First-principles data

crystal & case & functional & remark & result \\
\hline
a free-standing (211) film of 3 cation layers cut from antipolar orthorhombic (Pbca) ZrO2 & indexed on a 10.1 × 5.3 × 5.1 Å cell, bare & r²SCAN+rVV10 & not checked against measurements & avg. bond length of surface O (CN = 2) 2.00 Å; mean QTAIM charge of surface O with 2 nearest-neighbour cations -1.25 e; avg. bond length of surface O (CN = 3) 2.17 Å; mean QTAIM charge of surface O with 3 nearest-neighbour cations -1.34 e; avg. bond length of surface O (CN = 4) 2.19 Å; mean QTAIM charge of surface O with 4 nearest-neighbour cations -1.35 e \\
a free-standing (001) film of 5 cation layers cut from polar orthorhombic (Pca21) Hf0.5Zr0.5O2 & polar axis c, Hf and Zr in alternate planes, bare, faces named by its polarization as cut & r²SCAN+rVV10 & not checked against measurements; the film left that phase as it relaxed, and what it became depends on the search & average metal–oxygen bond distance for O bonded to 2 cations at the negatively poled surface 2.02 Å; average net Bader charge of O with 2 cation neighbors at the P− surface -1.27 e; average metal–oxygen bond distance for O bonded to 3 cations at the negatively poled surface 2.09 Å; average net Bader charge of O with 3 cation neighbors at the P− surface -1.32 e \\
freestanding (101)-oriented HfO2 thin film 8 cation layers thick, cut from the ferroelectric orthorhombic Pca2_1 phase & polar axis c, at +1.5% biaxial strain, bare & r²SCAN+rVV10 & not checked against measurements; it may have no barrier to the lower form; only metastable & ⟨M–O⟩ bond length of 2-coordinated O at the positive polar (P⁺) termination 2.00 Å; mean Bader charge q_B of μ_2-O at the surface on the positive side of the polarization -1.26 e; ⟨M–O⟩ bond length of 3-coordinated O at the positive polar (P⁺) termination 2.14 Å; mean Bader charge q_B of μ_3-O at the surface on the positive side of the polarization -1.32 e \\